PBE+D3(BJ) run on magnesium calcium mercury oxide (Mg2CaHgO4) (R3m), under 15 GPa (remark: doubtful) finished: harmonic mean of the directional hole effective masses = 2.027 m_0
DFT (PBEsol) run on Li7Mg intermetallic (P-6m2) finished: E_f = -0.02 eV atom⁻¹